With r2SCAN, we obtain for Ag2TiMoO6 (space group P4/mmm) a formation energy of -1.80 eV/atom.